First-principles data

Q: What does DFT (r2SCAN) give for the (100) surface of Cr2MnZnF8 (C2/m) (6.8 Å film) (remark: not the ground state)?
A: The calculated band gap is 0.21 eV.

Q: What does DFT (r2SCAN) give for the (100) facet of Ba2HfS2Se2 (I4/mmm) (9.8 Å slab)?
A: The E_vac − E_VBM is 4.65 eV.

Task: estimate the PET-OMAD-S (machine-learned potential) result for W substituting for Ta in TiSi3TaC5 (P3m1) (1 in 4).
Answer: substitutional energy 0.96 eV

Task: estimate the DFT (PBEsol) result for Bi substituting for As in Rh2AsSb (P21/c) (25% Bi).
Answer: D(E) averaged from about 0.4 eV below to about 0.4 eV above EF 0.454 states/eV per atom

Q: What does DFT (r2SCAN) give for the (101) facet of intermetallic Ti4CoBi2 (I4/mcm) (6.5 Å slab)?
A: The D(E) averaged from about 0.2 eV below to about 0.2 eV above EF is 1.019 states/eV per atom.

Task: estimate the DFT (r2SCAN) result for FeNiSnO4 (Imma).
Answer: unit-cell parameter a 5.973 Å, b-axis lattice constant 6.266 Å and cell length c 8.597 Å

Q: What does DFT (r2SCAN) give for Ti4RhBi2 (C2/c) (remark: doubtful: the average over energy may be far from the value at the Fermi level itself, and can even change the other way)?
A: The D(E) averaged from about 0.4 eV below to about 0.4 eV above EF is 0.917 states/eV per atom.

Task: estimate the r²SCAN+D3(BJ) result for MoW3ReS9Te (Cm).
Answer: density ρ 7.325 g cm⁻³, average nearest-neighbor distance ⟨dNN⟩ 2.414 Å, unit-cell parameter a 18.05 Å, b-axis lattice constant 3.235 Å, cell length c 9.734 Å and β (conventional cell) 94.25 °

Task: estimate the mBEEF result for a neutral vacant hafnium site (Va(Hf)) in intermetallic HfIr2Zn (Fm-3m) (32-atom cell, chemical potentials of the pure elements) (remark: doubtful: it includes the strain energy of another functional's geometry).
Answer: ΔEf 5.99 eV

Q: What does DFT (r2SCAN) give for intermetallic BaPt4In (F-43m) (remark: doubtful)?
A: The D(E) averaged from about 0.4 eV below to about 0.4 eV above EF is 0.333 states/eV per atom.

Q: What does hybrid DFT (HSE06) give for Nb substituting for V in VMo4 (R-3m) (1 in 7)?
A: The substitutional energy is 0.20 eV.

Q: What does SG4 give for a neutral native chlorine interstitial (Cl(i)) in lanthanum indium chloride La4InCl5 (P-1) (30-atom host supercell)?
A: The D(E) averaged from about 0.4 eV below to about 0.4 eV above EF is 0.509 states/eV per atom.

Q: What does MS0 give for the (110) surface of MgScPtAu (F-43m) (9.2 Å film)?
A: The D(E) averaged from about 0.2 eV below to about 0.2 eV above EF is 0.607 states/eV per atom.

Task: estimate the r²SCAN-L result for Nb5AsTe2 (Pm) (far pair).
Answer: D(E) averaged from about 0.4 eV below to about 0.4 eV above EF 0.663 states/eV per atom

Task: estimate the hybrid DFT (HSE06) result for intermetallic RhPd4Ni4 (I4/mmm).
Answer: net spin moment 0.67 Bohr magnetons per atom

Task: estimate the rev-vdW-DF2 result for arsenic on the sulfur site (As(S)) (site 1 of 3) in hafnium tin sulfide HfSn2S6 (P-3m1) (site fraction 1/24).
Answer: substitutional energy 1.94 eV

Task: estimate the hybrid DFT (HSE06) result for the (11-20) facet of rhombohedral V2O3 (7.2 Å slab) (remark: doubtful: the result may owe much to the strain of another method's geometry).
Answer: E_vac − E_VBM 5.12 eV

Q: What does LDA (VWN) give for the (10-10) surface of Fr3OI (P63/mmc) (21.1 Å film)?
A: The calculated band gap is 1.24 eV.

Q: What does DFT (LDA) give for CsRbIn2O2 (Cm)?
A: The electron effective mass is 0.38 m0.

Task: estimate the DFT (PBEsol) result for CsBr2 (C2/m).
Answer: B0 10 GPa

Q: What does DFT (r2SCAN) give for the (010) facet of Mg2Pb2Se3Te (P1) (4.2 Å slab)?
A: The E_vac − E_VBM is 5.39 eV.

Q: What does DFT (PBEsol) give for Sc4TeSe3 (Pm-3m)?
A: The mean atomic volume is 20.9 Å³/atom.

Q: What does hybrid DFT (HSE06) give for Cd substituting for Tl in Li2TlI3 (P-4m2) (1 in 4)?
A: The calculated largest energy gap near the Fermi level is 1.428 eV, the calculated electronic gap between occupied and empty levels is 0.844 eV, the cell spin magnetic moment is 1 μ_B and the maximum site-projected spin moment is 0.360 μ_B.

Task: estimate the rMS-RPBEl result for bromine on the tellurium site (Br(Te)) (site 3 of 3) in zirconium telluride ZrTe3 (P21/m) (site fraction 1/24) (remark: doubtful).
Answer: D(E) averaged from about 0.4 eV below to about 0.4 eV above EF 0.262 states/eV per atom

Task: estimate the hybrid DFT (HSE06) result for the (110) facet of intermetallic Rh5Ni (P4/mmm) (7.5 Å slab).
Answer: work function Φ 5.18 eV

Q: What does PET-OMat-S (machine-learned potential) give for intermetallic Fe2Al (I41/amd)?
A: The lowest q = 0 optical phonon frequency ν_opt (minus sign if imaginary) is 110.3 cm⁻¹.

Q: What does MS-PBEl give for silicon on the oxygen site (Si(O)) (next to 1 Al and 2 W) in tungsten aluminum oxide WAlO4 (Cmmm) (dopant: Si, 25%)?
A: The D(E) averaged from about 0.4 eV below to about 0.4 eV above EF is 0.282 states/eV per atom.

Task: estimate the DSH result for Sn substituting for Sc in Ra2ScCuO4 (P4/mmm) (1 in 4) (remark: doubtful).
Answer: cell spin magnetic moment 0.250 μ_B and maximum site-projected spin moment 0.055 μ_B

Q: What does hybrid DFT (HSE06) give for the (110) facet of sodium lithium antimonide NaLi2Sb (Fm-3m) (12.0 Å slab)?
A: The E_vac − E_VBM is 4.01 eV.

Task: estimate the DFT (PBEsol) result for the rubidium silver arsenide Rb3Ag3As2 (R-3m) (remark: doubtful).
Answer: average electronic part of the relative permittivity 7.699 and orientationally averaged refractive index in the long-wavelength limit 2.775

Q: What does WC give for the (11-20) facet of Mg2STe (R3m) (12.8 Å slab)?
A: The E_vac − E_CBM is 3.53 eV.

Q: What does DFT (r2SCAN) give for C substituting for N in AgH3NBr (P21/m) (1 in 12)?
A: The cell spin magnetic moment is 1 μ_B and the maximum site-projected spin moment is 0.139 μ_B.